1. Cu2BeO3 (Cmc21): r²SCAN+U crystallographic density Dx 5.40 g cm⁻³, energy relative to competing phases 174 meV atom⁻¹
2. Mn2MoO5 (I41/amd): r2SCAN crystallographic density Dx 4.31 g cm⁻³, energy relative to competing phases 120 meV atom⁻¹, cohesive energy 5.29 eV per atom